Calculated properties

With r²SCAN, we obtain for Np4Ru7Ge6 (Im-3m) a DOS(EF) (with SOC) of 0.62 per eV per atom.
Calculations on Ge2PdPt (Pmn2_1) with r²SCAN yield a DOS(EF) (with SOC) of 0.27 per eV per atom.
With r²SCAN+rVV10, we obtain for BiSn5Te4 (I4/mmm) a DOS(EF) (with SOC) of 0.20 per eV per atom.
With r²SCAN, we obtain for FeIrMn2P2 (Pmc2_1) a DOS(EF) (with SOC) of 0.55 per eV per atom and a SOC-corrected cohesive energy of 4.60 eV per atom.
With r²SCAN, we obtain for Ni2AuZn3 (P4/mmm) a DOS(EF) (with SOC) of 0.36 per eV per atom.
With r²SCAN, we obtain for Au4Sc (I4/m) a DOS(EF) (with SOC) of 0.28 per eV per atom.
With r²SCAN, we obtain for Ag2Pt2Sr5 (Cmce) a DOS(EF) (with SOC) of 0.47 per eV per atom.
Calculations on Mo5NbV2W (Cmc2_1) with r²SCAN yield a DOS(EF) (with SOC) of 0.54 per eV per atom.
Calculations on Al7Au3Er (R-3c) with r²SCAN yield a DOS(EF) (with SOC) of 0.18 per eV per atom.
Calculations on MnNiRhSn (I-4m2) with r²SCAN yield a DOS(EF) (with SOC) of 0.37 per eV per atom.
With r²SCAN, we obtain for Ga3GePt12 (P4/mmm) a DOS(EF) (with SOC) of 0.46 per eV per atom.
With r²SCAN, we obtain for Ga8Mg2Pt (P4/mmm) a DOS(EF) (with SOC) of 0.34 per eV per atom.
With r²SCAN+rVV10, we obtain for Ba2InBiP (P21/m) a DOS(EF) (with SOC) of 0.57 per eV per atom.
Calculations on Ba2CuIr (Amm2) with r²SCAN yield a DOS(EF) (with SOC) of 0.35 per eV per atom.
Calculations on NiPu (Cmcm) with r²SCAN yield a DOS(EF) (with SOC) of 1.64 per eV per atom.
With r²SCAN, we obtain for Al2SnZn2 (I4/mmm) a DOS(EF) (with SOC) of 0.38 per eV per atom.
Calculations on Hf2Mg2Ti (I4/mmm) with r²SCAN yield a DOS(EF) (with SOC) of 0.61 per eV per atom and a SOC-corrected cohesive energy of 4.00 eV per atom.
With r²SCAN, we obtain for IrRhSc2 (P4/mmm) a DOS(EF) (with SOC) of 0.24 per eV per atom and a SOC-corrected cohesive energy of 6.01 eV per atom.
With r²SCAN+rVV10, we obtain for GdIRh (P-3m1) a DOS(EF) (with SOC) of 0.11 per eV per atom.
Calculations on NiPt3Si4 (P21/m) with r²SCAN yield a DOS(EF) (with SOC) of 0.26 per eV per atom and a SOC-corrected cohesive energy of 5.44 eV per atom.
With r²SCAN, we obtain for V2Te3 (R-3c) a DOS(EF) (with SOC) of 0.71 per eV per atom.
Calculations on AsRh4Sb3 (Pm) with r²SCAN yield a DOS(EF) (with SOC) of 0.40 per eV per atom.
Calculations on Sr5Au6 (Cmmm) with r²SCAN yield a DOS(EF) (with SOC) of 0.43 per eV per atom.
With r²SCAN+rVV10, we obtain for Cl12Na3Sn4 (Im-3) a DOS(EF) (with SOC) of 0.17 per eV per atom.
With r²SCAN, we obtain for HfNi2Rh (P4/mmm) a DOS(EF) (with SOC) of 0.56 per eV per atom and a SOC-corrected cohesive energy of 5.71 eV per atom.
Calculations on AlHf5Mn4 (P4/mmm) with r²SCAN yield a DOS(EF) (with SOC) of 0.71 per eV per atom and a SOC-corrected cohesive energy of 4.77 eV per atom.
Calculations on Ba2Bi3GePd4 (P-4m2) with r²SCAN+rVV10 yield a DOS(EF) (with SOC) of 0.54 per eV per atom.
Calculations on B2Ir5La2 (R-3m) with r²SCAN yield a DOS(EF) (with SOC) of 0.31 per eV per atom and a SOC-corrected cohesive energy of 6.53 eV per atom.
Calculations on PdAgAu6 (P4/mmm) with r²SCAN yield a DOS(EF) (with SOC) of 0.29 per eV per atom.
Calculations on CaCoIr (Imma) with r²SCAN yield a DOS(EF) (with SOC) of 0.55 per eV per atom and a SOC-corrected cohesive energy of 4.64 eV per atom.
With r²SCAN+rVV10, we obtain for DyIn3Te6Y2 (C2/m) a DOS(EF) (with SOC) of 0.016 per eV per atom.
With r²SCAN, we obtain for PtSi (P63/mmc) a DOS(EF) (with SOC) of 0.31 per eV per atom and a SOC-corrected cohesive energy of 5.47 eV per atom.